Crystal	Symmetry	Case	Method	Remark	Ionization potential [eV]
monoclinic S<sub>3</sub>TeW<sub>2</sub>	P2/m	two-dimensional structure, 3-layer stack	r2SCAN+D3(BJ)	doubtful	4.4